First-principles data

We ran PBE+D3(BJ) on a 2D sheet of GaInAl2TeSe3 in No. 8 (4L) and found that its mean distance to the nearest neighbour is 2.497 Å, its height between the outermost atoms is 29.95 Å and its mean spacing of the layers is 8.257 Å. When a neutral O vacancy (next to 4 Ga) in ScGa3O6 in P-3m1 (30-atom cell, from the pure elements) is calculated with SevenNet-0 (machine-learned potential), the formation energy is 4.69 eV. We ran HSE06@PBE on LaSi2NbO8 in No. 119 and found that its computed band gap is 4.34 eV. We ran GGA-PBE on a (0 1 0) slab of HfSr2O4 in No. 55 (film 15.5 angstroms in thickness) and found that its mean distance to the nearest neighbour is 2.200 Å, its distance between the film's outermost nuclei is 13.97 Å and its shortest distance between two atoms is 2.050 Å.